First-principles data

r2SCAN+rVV10 run on an α-In2Se3-type monolayer of Ga2Se3, at -2% biaxial strain, uniform polarization reversal at fixed lattice, starting with the fourfold metal below and sixfold above, s is the path length over all atoms (remark: not checked against measurements) finished: height of the middle anion above the metals' mean at s = 2.18 Å = 0.00 Å